First-principles data

With r2SCAN+U, we obtain for the yttrium chromium tungsten oxide YCrWO₆ (#33) (at 300 K) a median MFP of heat-carrying phonons of 66 nm, a thermal-conductivity-weighted median phonon group velocity of 3.3 km/s and a median τph (heat carriers) of 18 ps.